Calculated properties

According to PBE0-D3(BJ)//ωB97X-D3(BJ), the gas-phase electron-impact dissociative ionization e + CuO2 → CuO⁺ + O + 2e (remark: not checked against measurements; the double hybrid and the other functionals disagree; a ground state's spin is unsure) has a thermochemical threshold energy at 0 K of 12.00 eV.
According to LDA, a superlattice built from repeated rutile TiO2/GeO2 (110) bilayers (1:1 cation layers per repeat, no external stress) (remark: not checked against measurements) has an energy relative to 0.5 rutile TiO2 + 0.5 rutile GeO2 of 27.0 meV per formula unit.
According to r²SCAN+rVV10//rev-vdW-DF2, CH3CH2C_ads on cobalt (0001) (remark: the same calculation in rev-vdW-DF2 missed its lab check) has a formation energy (against CH4(g) and H2(g)) of 2.43 eV.
According to optB88-vdW//rev-vdW-DF2, the reaction Co(CH2CHCH2)(CO)* → Co(CH2CHCH2)* + CO* on Si-terminated CoSi2(111) (remark: the same calculation in rev-vdW-DF2 missed its lab check) has an activation barrier from the adsorbed reactant of 0.42 eV.
At the RPBE + dilute-defect thermodynamics level, ZrSi2 in Cmcm (0.2 atomic percent excess silicon) (remark: the same calculation in r2SCAN missed its lab check on diffusion in compounds) shows an effective activation energy at 300 °C of diffusion by the Si vacancy, formation plus migration (along c) of 1.87 eV, an effective activation energy at 300 °C of diffusion by the Zr antisite-vacancy pair, formation plus migration (along c) of 7.90 eV and an effective activation energy at 300 °C of diffusion by the Si interstitial, formation plus migration (along c) of 3.21 eV.
According to B2GP-PLYP-D3(BJ)//ωB97X-D3(BJ), the gas-phase dissociation Mo(NtBu)2Cl2 → Mo(NtBu)2Cl + Cl (remark: not checked against measurements; spin-contaminated) has a bond dissociation energy at 0 K of 4.57 eV.
At the r2SCAN level, O-doped Σ9 (114)[1-10] symmetric tilt grain boundary of fcc Rh (Γ = 1/1.23 atoms/nm²) (remark: only its sign was checked against measurements; the host has moments that may be an artifact; the fracture surfaces are metastable) shows a Rice-Wang change in the work of separation per solute atom (negative if embrittling) (solute at its most stable site on either fracture surface) of -2.11 eV and a change in the work of separation per area (solute at its most stable site on either fracture surface) of -0.28 J/m².
According to transition-state theory on CCSD(T)//ωB97M-V, the gas-phase reaction RuCpEt(CO)2 + SiH4 → RuCpH(CO)2 + SiH3Et (remark: not checked against measurements; oxidative addition wasn't searched) has a log10 of the rate per molecule in s⁻¹ under 100 Pa of the co-reactant (200 °C) of -32.4, a log10 of the rate per molecule in s⁻¹ under 100 Pa of the co-reactant (300 °C) of -26.3 and a log10 of the rate per molecule in s⁻¹ under 100 Pa of the co-reactant (400 °C) of -22.0.
At the r²SCAN+rVV10 level, SiHMe3 adsorbed on bare β-Ga2O3(010) (molecular adsorbate, areal density 0.73 nm⁻²) (remark: the surface is metastable, as it has a lower form; at best metastable, as a reacted form is lower in r2SCAN+rVV10) shows a shortest bond from adsorbate H to surface Ga of 1.75 Å, a largest change in Si-H bond length on adsorption of 0.056 Å and a largest change in Si-C bond length on adsorption of -0.019 Å.
According to r2SCAN, Si-site Nb in 4H-SiC in P6_3mc (at a cubic (k) Si lattice site, total spin moment 1 μB in the 0 charge state and 2 μB in the -1 charge state) (remark: such barriers missed their lab check, and real ones can be far lower) has a classical capture barrier from the configuration-coordinate curves (electron capture at charge 0) of 0.01 eV and a Marcus capture barrier (electron capture at charge 0) of 0.01 eV.
According to transition-state theory on r²SCAN+rVV10 (no better than guessing on published processes), the initial uptake of tetrakis(ethylmethylamido)hafnium with no inhibitor on bare Cu(111) versus bare amorphous HfO2 (gas-phase precursor at a pressure of 10 Pa) (remark: this method missed its lab check on sticking probabilities; first steps on ideal surfaces, not a film's selectivity; one patch of a glass that a learned potential made; this approach missed its lab check on selectivity; uptake on Cu(111) may be too high; uptake on bare HfO2 may be too high) has a log10 of the uptake rate on Cu(111) over that on bare HfO2 (150 °C) of 0.0, a log10 of the uptake rate on Cu(111) over that on bare HfO2 (250 °C) of 0.0 and a log10 of the uptake rate on Cu(111) over that on bare HfO2 (350 °C) of 0.0.
At the rev-vdW-DF2 level, cyclo[C(CH2CH3)(SiH2)CHCHCHCH](ads) on NiSi2(111), Si-terminated shows a shortest bond from adsorbate Si to surface Si of 2.31 Å, a shortest bond from adsorbate C to surface Si of 2.01 Å, a longest C-C bond length within the adsorbate of 1.59 Å, a C-Si bond length within the adsorbate of 1.92 Å and a Si-H bond length within the adsorbate of 1.50 Å.
At the r²SCAN+rVV10 with PBEsol's Born charges and ε∞ level, TiO2 in the rutile structure with Ti partially replaced by Be and Sb (1 and 2, respectively, in 8 formula units) (most stable of the configurations considered, sp. gr. P1, a ≤ b (ideal rutile axes), single domain at 0 K, cell fixed at its stress-free shape and volume) (remark: this method missed its lab check; the rutile cell is partly reconstructed; the cell is polar, so this may be a frozen ferroelectric's response; undoped rutile TiO2 comes out much too soft) shows a mean static permittivity of 36.3, a static permittivity along a of 33.9, a static permittivity along b of 37.9 and a static permittivity along c of 37.2.
At the RPBE on r²SCAN geometries level, the recoil ejection of N from the surface of rearranged form of bare β-Si3N4(0001) (kick 25° from the outward normal at a random open azimuth to the N atom, which has 2 N-Si bonds to the surface and is outermost, 1.50 nm² cell at 0 K) (remark: not checked against measurements) shows a frozen-atom removal energy (to take neutral N far away with every atom frozen) of 7.21 eV.
At the rev-vdW-DF2 on r²SCAN+rVV10 geometries level, Fe single atom + V_S(top) in free-standing 1H-MoS2 monolayer (remark: the same calculation in r2SCAN+rVV10 missed its lab check) shows a binding energy (at its deepest site, against the free atom, positive if bound) of 3.67 eV, an energy relative to the free atom (at the transition state for passing through) of -0.73 eV, an energy relative to an adatom on the pristine sheet (at its deepest site) of -1.38 eV and an energy relative to an adatom on the pristine sheet (at the transition state for passing through) of 1.56 eV.
At the r²SCAN on rescaled PBEsol geometries level, a freestanding 1.2-nm-thick (110)-oriented thin film of CoAl in Pm-3m (6 atomic layers thick, top surface covered by an ordered fluorine overlayer at 8.9 atoms nm⁻²) shows a density of states at the Fermi level (per atom of the conductor) of 0.419 states/(eV atom).
At the PBE0-D3(BJ)/SMD//B3LYP-D4 level, the aq. reaction producing CH3COOH + Si(OH)2(PH2)(SiH3) from CH3C(O)OOH + SiH(OH)(PH2)(SiH3) (undissociated solutes at 1 mol L⁻¹ in pure water, no explicit solvent molecules) (remark: checked against only a few measurements) shows a Gibbs energy of reaction at 25 °C of -430.6 kJ/mol.
At the optB88-vdW//rev-vdW-DF2 level, the surface reaction SiF3N(CH3)2_ads → N(CH3)2_ads + SiF3_ads on NbSi2(10-12), Si termination (remark: not checked against measurements) shows a reaction energy (each species adsorbed separately) of -0.64 eV.
At the r2SCAN level, an O atom (bonded to 4 In; 3.27 Å from the defect) at an O vacancy holding two H (charge +2; as one H on metal and a hydroxyl; the missing O was bonded to 3 In and 1 Zn; nearest metals Zn at 1.9 Å, In at 2.1 Å, In at 2.2 Å, In at 2.4 Å and In at 3.6 Å) in a-InGaZnO (In:Ga:Zn = 4:1:1) (remark: such values missed their lab check; a learned potential made the glass) shows a quadrupole coupling C_Q of ¹⁷O of -3.00 MHz and a field-gradient asymmetry η of 0.80.
At the a mean-field microkinetic model on r²SCAN+rVV10//rev-vdW-DF2 (worse than guessing on published processes) level, thermal ALD of PtSi on Si-terminated PtSi(011) (axes b < a < c) from Pt(MeCp)(CH3)3, then SiH3Cl (doses: 10 Pa for 2 s then 100 Pa for 10 s, with 5 s purges) (remark: this model missed its lab check; growth from the precursor alone may be false; the model has no sink for the precursor's carbon, so any that stays limits growth; saturation is unsure, as dense layers rebuild the surface; no growth of PtSi, with solid SiC favoured; that may be false, as this functional puts deposition too far uphill; not yet steady) shows a net Pt growth per cycle (400 °C) of 0.00 atoms/nm² and a net Si growth per cycle (400 °C) of 0.00 atoms/nm².
According to r2SCAN, diffusion of the Al vacancy along the (101)[010] symmetric tilt grain boundary in θ-CuAl2 (remark: not checked against measurements; a lower structure of the clean boundary exists) has a migration barrier (along [010]) of 0.69 eV, a migration barrier (along [-101]) of 0.69 eV, a migration barrier in the easiest direction minus the bulk's of 0.14 eV and a migration barrier in the easiest direction minus the bulk's, plus the segregation energy of -0.36 eV.
According to HSE06 on r²SCAN+rVV10 geometries, Al0.75Sc0.25N with 8.33% cation-site Gd doping in the layered-hexagonal (h-BN-type) phase, layers held planar (zero external stress, random alloy modelled by one Al32Sc12Gd4N48 SQS) (remark: this method missed its lab check; 4f levels left out) has a computed band gap (counting any defect levels) of 2.66 eV.
According to r²SCAN-D4//ωB97X-D3(BJ), gaseous CF3COF (name: trifluoroacetyl fluoride) (remark: this method's mean absolute error is over its lab check's limit) has a vertical ionization energy of 12.45 eV and an adiabatic electron affinity of 0.68 eV.
At the r²SCAN+rVV10 level, the reaction O-Zr(C5H5)(NMe2)2* + NH2 → O-Zr(C5H5)(NMe2)(NMeCH2)* + NH3 (hydrogen abstraction by a radical; following O-H* + ZrCp(NMe2)3 → O-Zr(C5H5)(NMe2)2* + HNMe2; the grafted Zr is bonded to one O of the surface) on α-cristobalite SiO2(101) with a single-silanol surface concentration of 4.9 × 10¹⁴ cm⁻² (cell area 1.63 nm²) (remark: not checked against measurements) shows a reaction energy (from the separated reactants to the separated products) of -0.82 eV, a reaction energy (from the separated reactants to the separated products, at the best site found) of -0.88 eV, a reaction energy (from the separated reactants to the adsorbed products, before desorption) of -1.51 eV and a desorption energy of the gaseous product of 0.69 eV.